Simulation summary

Crystal  Symmetry  Theory  Result
rhombohedral Al3Ni4Si  R-3m  r2SCAN  volume 11.5 Å^3/atom
cubic Cu3PS4  P-43m  r2SCAN  shear modulus 35 GPa; tensile modulus 93 GPa